Calculations on the (100) surface of Hg5S2Te3 (I-4m2) (6.7 Å film) with r2SCAN (remark: doubtful: the cell's symmetry or starting geometry may have kept it from a lower structure) yield a ⟨dNN⟩ of 2.645 Å, a film thickness measured between the outermost atomic centers of 5.113 Å and a shortest interatomic contact of 2.518 Å.
With r2SCAN, we obtain for a (010)-oriented Mo2Ta3W2 surface (P-1) (6.0 Å film) a ⟨dNN⟩ of 2.651 Å, a film thickness measured between the outermost atomic centers of 4.748 Å and a shortest interatomic contact of 2.600 Å.
Calculations on a (001)-oriented Ag3Te2 surface (P-421m) (20.5 Å film) with r2SCAN yield a ⟨dNN⟩ of 2.816 Å, a film thickness measured between the outermost atomic centers of 18.57 Å and a shortest interatomic contact of 2.746 Å.
Calculations on the (100) surface of Hg2SnSiAs4 (I-4) (6.0 Å film) with r2SCAN yield a ⟨dNN⟩ of 2.509 Å, a film thickness measured between the outermost atomic centers of 5.987 Å and a shortest interatomic contact of 2.388 Å.
With HSE06, we obtain for the (10-11) surface of Zr2N2Se (P63/mmc) (6.1 Å film) a ⟨dNN⟩ of 2.133 Å, a film thickness measured between the outermost atomic centers of 5.349 Å and a shortest interatomic contact of 1.870 Å.
With PBEsol, we obtain for a (101) film of Mg5Zr4 (about 8 Å thick ({103} on the underlying tetragonal axes), with Zn for the outermost Mg) a ⟨dNN⟩ of 2.789 Å, a thickness d from the bottommost to the topmost atom of 5.120 Å and a substituent–host nearest-neighbor distance in the film of 2.676 Å.
With r2SCAN, we obtain for the (101) surface of IrAuSn4 (P4/mmm) (11.3 Å film) a ⟨dNN⟩ of 2.751 Å, a film thickness measured between the outermost atomic centers of 9.531 Å and a shortest interatomic contact of 2.644 Å.
With PBEsol, we obtain for a (110)-oriented GdHg surface (Pm-3m) (15.7 Å film) a ⟨dNN⟩ of 3.162 Å, a film thickness measured between the outermost atomic centers of 13.07 Å and a shortest interatomic contact of 3.142 Å.
With r2SCAN, we obtain for the (001) surface of TaNb3O8 (Immm) (3.5 Å film) a ⟨dNN⟩ of 1.962 Å, a film thickness measured between the outermost atomic centers of 2.527 Å and a shortest interatomic contact of 1.946 Å.
Calculations on the (110) surface of HgF2 (Fm-3m) (15.7 Å film) with HSE06 yield a ⟨dNN⟩ of 2.375 Å, a film thickness measured between the outermost atomic centers of 13.82 Å and a shortest interatomic contact of 2.343 Å.
Calculations on a (11-20)-oriented As2AuLaZn surface (P3m1) (6.5 Å film) with r2SCAN yield a ⟨dNN⟩ of 2.589 Å, a film thickness measured between the outermost atomic centers of 4.992 Å and a shortest interatomic contact of 2.423 Å.
With r2SCAN, we obtain for a (11-20)-oriented CuGa4Ni2Y surface (R-3m) (4.1 Å film) a ⟨dNN⟩ of 2.465 Å, a film thickness measured between the outermost atomic centers of 2.355 Å and a shortest interatomic contact of 2.384 Å.
Calculations on a (010)-oriented AgInTe3Zn surface (Cm) (4.5 Å film) with HSE06 yield a ⟨dNN⟩ of 2.643 Å, a film thickness measured between the outermost atomic centers of 2.907 Å and a shortest interatomic contact of 2.581 Å.
With r2SCAN, we obtain for a (10-10)-oriented Cu2NiSr surface (R-3m) (3.6 Å film) a ⟨dNN⟩ of 2.460 Å, a film thickness measured between the outermost atomic centers of 3.698 Å and a shortest interatomic contact of 2.247 Å.
With r2SCAN, we obtain for CoIn12Ni (I4/mmm) (remark: doubtful: the k-mesh, or the interpolation on it, may be too coarse) a ⟨dNN⟩ of 2.830 Å, a lattice parameter a of 6.341 Å and a c-axis lattice parameter of 16.14 Å.
Calculations on a thin film exposing the (110) face of As4Nb5Pd4 (about 7 Å thick, with Pt for the outermost Pd) with PBEsol yield a ⟨dNN⟩ of 2.466 Å, a thickness d from the bottommost to the topmost atom of 6.392 Å and a substituent–host nearest-neighbor distance in the film of 2.344 Å.